We ran r2SCAN+rVV10 on tricarbonyl(1,3-cyclohexadiene)ruthenium adsorbed on a full inhibitor layer of trimethoxy(propyl)silane (bound by Si(nPr)(OMe)3 + H* → SiC5H13O2* + CH4O; 2.8 per nm²), less one molecule per cell, on amorphous SiO2 film surface with an areal OH density of 4.1/nm² (slab cell with a surface area of 1.45 nm²) (remark: one patch of a glass that a learned potential made; the slab has a lower form) and found that its shortest distance from the molecule's O to an inhibitor's H is 2.47 Å, its height of the precursor's Ru above the undisturbed layer's top heavy atom is 1.4 Å and its net Bader charge of the adsorbed molecule is -0.01 e.